Calculated properties

At the r2SCAN level, rhombohedral Ga$_{4}$Al$_{3}$N$_{2}$As$_{5}$ (space group R3m) shows a mass per unit volume of 4.721 g/cm3, a mean NN distance of 2.221 Å, a lattice constant a of 3.787 Å, a unit-cell edge length c of 64.78 Å and a ⟨d⟩ from the N site to its 4 NNs of 2.150 Å.

According to r2SCAN, In8B2AsPSb8 (space group C222) has a mass per unit volume of 5.623 g/cm3, a mean NN distance of 2.634 Å, a lattice constant a of 6.135 Å, a lattice parameter b of 31.70 Å, a unit-cell edge length c of 6.135 Å and a ⟨d⟩ from the B site to its 4 NNs of 2.476 Å.

At the PBEsol level, trigonal NaAlSe$_{2}$ (space group P-3m1) shows a mass per unit volume of 4.146 g/cm3, a mean NN distance of 2.673 Å, a lattice constant a of 3.727 Å, a unit-cell edge length c of 6.922 Å and a ⟨d⟩ from the Se site to its 3 NNs of 2.574 Å.

At the r2SCAN level, tetragonal Sn$_{2}$GeSiN$_{4}$ (space group I-4) shows a mass per unit volume of 5.917 g/cm3, a mean NN distance of 1.970 Å, a lattice constant a of 5.416 Å, a unit-cell edge length c of 7.543 Å and a ⟨d⟩ from the Sn site to its 4 NNs of 2.577 Å.

According to r²SCAN+D3(BJ), TiSe3 (space group Cmcm) has a mass per unit volume of 5.404 g/cm3, a mean NN distance of 2.453 Å, a lattice constant a of 5.312 Å, a lattice parameter b of 18.56 Å, a unit-cell edge length c of 3.550 Å and a mean first-shell distance at the Se site of 2.578 Å.

According to r2SCAN, hexagonal BaSrZn$_{2}$Si$_{2}$ (space group P-6m2) has a mass per unit volume of 4.498 g/cm3, a mean NN distance of 2.792 Å, a lattice constant a of 4.282 Å, a unit-cell edge length c of 38.30 Å and a ⟨d⟩ from the Zn site to its 3 NNs of 2.472 Å.

According to r2SCAN, InB6N4As3 (space group Imm2) has a mass per unit volume of 5.306 g/cm3, a mean NN distance of 1.826 Å, a lattice constant a of 3.045 Å, a lattice parameter b of 3.050 Å, a unit-cell edge length c of 31.03 Å and a ⟨d⟩ from the As site to its 4 NNs of 1.984 Å.

At the r2SCAN level, tetragonal Nb$_{4}$Ge$_{4}$BiSb$_{3}$ (space group I4mm) shows a mass per unit volume of 8.812 g/cm3, a mean NN distance of 2.765 Å, a lattice constant a of 5.304 Å, a unit-cell edge length c of 16.56 Å and a ⟨d⟩ from the Ge site to its 8 NNs of 2.701 Å.

At the r2SCAN level, orthorhombic Pb$_{2}$HgZnSe$_{4}$ (space group Pmmm) shows a mass per unit volume of 8.067 g/cm3, a mean NN distance of 2.836 Å, a lattice constant a of 4.104 Å, a lattice parameter b of 5.802 Å, a unit-cell edge length c of 8.613 Å and a ⟨d⟩ from the Hg site to its 6 NNs of 3.138 Å.

According to PBEsol, orthorhombic Re$_{5}$Fe$_{3}$ (space group Cmmm) has a mass per unit volume of 17.68 g/cm3, a mean NN distance of 2.565 Å, a lattice constant a of 7.392 Å, a lattice parameter b of 7.507 Å, a unit-cell edge length c of 3.720 Å and a ⟨d⟩ from the Re site to its 12 NNs of 2.641 Å.

According to r2SCAN, orthorhombic Cu$_{3}$Pt$_{9}$Al$_{4}$ (space group Amm2) has a mass per unit volume of 15.09 g/cm3, a mean NN distance of 2.582 Å, a lattice constant a of 8.031 Å, a lattice parameter b of 7.697 Å, a unit-cell edge length c of 7.314 Å and a mean first-shell distance at the Cu site of 2.721 Å.

According to r2SCAN, monoclinic W$_{2}$Si$_{3}$ (space group C2/m) has a mass per unit volume of 9.730 g/cm3, a mean NN distance of 2.466 Å, a lattice constant a of 12.54 Å, a lattice parameter b of 3.165 Å, a unit-cell edge length c of 8.539 Å and a conventional unit-cell parameter β of 114.4 degrees.

According to HSE06+D3, cubic Xe (space group Fm-3m) has a mass per unit volume of 3.012 g/cm3, a mean NN distance of 4.678 Å, a lattice constant a of 6.615 Å and a minimum nearest-neighbour distance for Xe of 4.678 Å. Experimentally, Xe (Fm-3m) has a = 6.35 Å (fcc). Experimentally, Xe (solid, Fm-3m) has a density of 3.77 g/cm³ (solidified gas).

At the r2SCAN level, rhombohedral YScAl$_{2}$N$_{4}$ (space group R3m) shows a mass per unit volume of 4.769 g/cm3, a mean NN distance of 2.171 Å, a lattice constant a of 3.109 Å, a unit-cell edge length c of 60.87 Å and a ⟨d⟩ from the Al site to its 6 NNs of 2.123 Å.

At the r2SCAN level, hexagonal HfGe (space group P6$_{3}$/mmc) shows a mass per unit volume of 10.09 g/cm3, a mean NN distance of 2.746 Å, a lattice constant a of 3.803 Å, a unit-cell edge length c of 6.596 Å and a ⟨d⟩ from the Hf site to its 6 NNs of 2.746 Å.

At the r2SCAN level, orthorhombic Ta$_{4}$IrMg$_{3}$ (space group Pmmm) shows a mass per unit volume of 11.73 g/cm3, a mean NN distance of 2.737 Å, a lattice constant a of 4.408 Å, a lattice parameter b of 4.766 Å, a unit-cell edge length c of 6.662 Å and a ⟨d⟩ from the Mg site to its 12 NNs of 2.978 Å.